| Crystal | Space group | Theory | Result | expt. |
|---|---|---|---|---|
| strontium yttrium palladium oxide (SrY2PdO5) | P4/mbm, #127 | r2SCAN | elastic constant (C11) 216 GPa; elastic constant (C12) 115 GPa; elastic constant (C13) 86.6 GPa; elastic constant (C33) 289 GPa; elastic constant (C44) 29.6 GPa; elastic constant (C66) 86.0 GPa | - |
| Ca2RhTaO6 | P21/c | r2SCAN shifted to the HSE06 gap | refractive index at long wavelengths 2.24; electronic permittivity 5.01; refractive index at 589 nm 2.32; birefringence at long wavelengths 0.031; birefringence at 589 nm 0.041; Abbe number 18 | - |
| La3AgIn2 intermetallic | P4/mmm, #123 | r2SCAN | nearest neighbours (La–Ag) 3.32 Å; nearest neighbours (La–In) 3.41 Å | - |
| Sr2Ni15Cu2 intermetallic | R-3m, #166 | r2SCAN | volume 12.9 Å³/atom | - |
| RbCo(SeO4)2 | P-1, #2 | r2SCAN+U | magnetisation 0.25 T | - |
| lithium scandium plutonium chloride (LiScPuCl6) | P-31c, #163 | r2SCAN+U | nearest neighbours (Sc–Cl) 2.51 Å; nearest neighbours (Li–Cl) 2.56 Å; nearest neighbours (Pu–Cl) 2.87 Å | - |
| Nb6PtAl intermetallic | Pm-3, #200 | r2SCAN | mean Bader charge (Nb) 0.38 e; mean Bader charge (Pt) -2.09 e; mean Bader charge (Al) -0.19 e | - |
| yttrium tin nitride (Y3SnN) | Pm-3m, #221 | r2SCAN | electrons per atom (filled shells, N 2p) 4.1; band centre from the Fermi level (filled shells, N 2p) -4.23 eV | - |
| cesium rubidium calcium fluoride (Cs2RbCaF5) | Immm, #71 | r2SCAN | nearest neighbours (Ca–F) 2.20 Å; nearest neighbours (Cs–F) 2.91 Å; nearest neighbours (Rb–F) 3.21 Å | - |
| MnFeGa | P63/mmc | r2SCAN | elastic constant (C11) 278 GPa; elastic constant (C12) 115 GPa; elastic constant (C13) 58.9 GPa; elastic constant (C33) 303 GPa; elastic constant (C44) 61.6 GPa | - |
| strontium rhodium indium silicide (SrRh2InSi) | P4/nmm, #129 | r2SCAN | interband ε2 (3 eV) 10; interband ε2 (5 eV) 4.3 | - |
| hafnium zirconium arsenide (HfZrAs) | P-62m, #189 | r2SCAN | unscreened plasma energy of free electrons 2.29 eV; least unscreened plasma energy over polarisations 1.94 eV; lowest plasmon 18.67 eV; plasmonic quality −ε1/ε2 at 633 nm 0.17; sunlight absorbed by an opaque piece 42 %; daylight through a 10 nm film 18 % | - |
| AuTi4N2S | P-6m2, #187 | r2SCAN | states at Fermi level with spin-orbit coupling 0.70 per eV per atom | - |
| CoNi | P-6m2 | r2SCAN | mean Bader basin volume (Co) 10.5 Å³; mean Bader basin volume (Ni) 10.7 Å³ | - |
| Ba2AuAl3 intermetallic | Fmmm, #69 | r2SCAN | states at the Fermi level 0.91 per eV per atom | - |
| Sc3BSe6 | Cmc2_1, #36 | r2SCAN | field gradient Vzz (B) 0.145 ×10²¹ V/m²; field gradient's asymmetry (B) 0.23; quadrupole coupling size (B) 0.143 MHz; highest NQR line (B) 0.072 MHz | - |
| Ba3ZnSi3 | Imm2 | r2SCAN | formation energy -0.49 eV/atom | - |
| zinc-blende gallium nitride | - | HSE06 | calculated band gap 3.00 eV | band gap = 3.3 eV (zincblende, 0 K, direct) |
| NiRhAsO6 | P-31c, #163 | r2SCAN+U | formation energy -1.13 eV/atom | - |
| HfFe5P3 | P21/m | r2SCAN | formation energy -0.57 eV/atom | - |
| La3Pt3Zn intermetallic | Cmcm, #63 | r2SCAN | mean Bader basin volume (La) 22.3 Å³; mean Bader basin volume (Pt) 27.4 Å³; mean Bader basin volume (Zn) 17.2 Å³ | - |
| strontium dysprosium copper oxide (SrDy2CuO5) | Pnma, #62 | r2SCAN | net moment without 4f moments 0.00 μB per formula unit | - |
| C19H17NS | P-1, #2 | r2SCAN+rVV10 | formation energy 0.01 eV/atom | - |
| plutonium nickel antimonide (Pu2NiSb4) | P-4m2, #115 | r2SCAN+rVV10 | states at the Fermi level per eV per atom of its element (Pu 6d) 0.20; states at the Fermi level per eV per atom of its element (Pu 5f) 1.01; states at the Fermi level per eV per atom of its element (Ni 3d) 0.29; states at the Fermi level per eV per atom of its element (Sb 5s) 0.011; states at the Fermi level per eV per atom of its element (Sb 5p) 0.20 | - |
| francium tungsten fluoride (Fr2WF6) | I4/mmm, #139 | r2SCAN+U | electron mass (in the ab plane) 14 m_e | - |
| Pt2AuZn intermetallic | P4/mmm, #123 | r2SCAN | elastic constant (C11) 288 GPa; elastic constant (C12) 141 GPa; elastic constant (C13) 181 GPa; elastic constant (C33) 226 GPa; elastic constant (C44) 61.5 GPa; elastic constant (C66) 39.4 GPa | - |
| CaRh | Cmcm | r2SCAN | resistivity times mean free path along worst axis 161 ×10⁻¹⁶ Ω m² | - |
| Sr3Au4In2 intermetallic | C2/m, #12 | r2SCAN | volume 26.6 Å³/atom | - |
| YNi4Cu intermetallic | P-6m2, #187 | r2SCAN | volume 13.4 Å³/atom | - |
| calcium hafnium tantalum arsenide (Ca2HfTaAs4) | P2/m, #10 | r2SCAN | states at the Fermi level per eV per atom of its element (Ca 3d) 0.12; states at the Fermi level per eV per atom of its element (Hf 5d) 0.42; states at the Fermi level per eV per atom of its element (Ta 5d) 1.11; states at the Fermi level per eV per atom of its element (As 4s) 0.006; states at the Fermi level per eV per atom of its element (As 4p) 0.12 | - |
| Sr7Ir4O19 | P-1 | r2SCAN | mean Bader basin volume (Sr) 15.8 Å³; mean Bader basin volume (Ir) 10.5 Å³; mean Bader basin volume (O) 12.6 Å³ | - |
| lithium tartrate (C4H4Li2O6) | P2_1/c, #14 | r2SCAN+rVV10 | mean Bader basin volume (Li) 3.1 Å³; mean Bader basin volume (H) 3.7 Å³; mean Bader basin volume (C) 5.3 Å³; mean Bader basin volume (O) 15.9 Å³ | - |